DFT results

Compound  Method  Remark  Result
the reaction HCOOH* → HCOO* + H* on Ru(0001)  harmonic transition-state theory on optB88-vdW//rev-vdW-DF2  the same calculation in rev-vdW-DF2 missed its lab check on barriers  log10 kf(200 °C) in s⁻¹ 11.6; log10 kf(300 °C) in s⁻¹ 11.9; log10 kf(400 °C) in s⁻¹ 12.1; base-10 logarithm of the per-site reverse rate constant in s⁻¹ at 300 °C and unit coverages 2.5; reactive sticking coefficient at 300 °C (log10) 0.0
decomposition of surface-bound CH3CH to CH3C* and H* on Ru/Si-terminated CsCl-type RuSi (110)  harmonic transition-state theory on RPBE//rev-vdW-DF2  -  log10 kf(200 °C) in s⁻¹ 11.6; log10 kf(300 °C) in s⁻¹ 11.9; log10 kf(400 °C) in s⁻¹ 12.1; base-10 logarithm of the per-site reverse rate constant in s⁻¹ at 300 °C and unit coverages 9.9
Ti(NH3)Cl* dissociation to Ti(NH3)* + Cl* on the TiN(100) surface exposing both N and Ti  harmonic transition-state theory on RPBE//rev-vdW-DF2  -  log10 kf(200 °C) in s⁻¹ 2.0; log10 kf(300 °C) in s⁻¹ 4.1; log10 kf(400 °C) in s⁻¹ 5.6
elementary step WOF4* + SiH3* → WOF3* + SiH3F* on Si-terminated tetragonal WSi2(112)  harmonic transition-state theory on optB88-vdW//rev-vdW-DF2  the same calculation in rev-vdW-DF2 missed its lab check on barriers; the path may rise further; only an estimate, as no saddle converged  log10(kf/s⁻¹) at 200 °C, per site at unit coverages 7.7; log10(kf/s⁻¹) at 300 °C, per site at unit coverages 8.2; log10(kf/s⁻¹) at 400 °C, per site at unit coverages 8.6; base-10 logarithm of the per-site reverse rate constant in s⁻¹ at 300 °C and unit coverages -1.1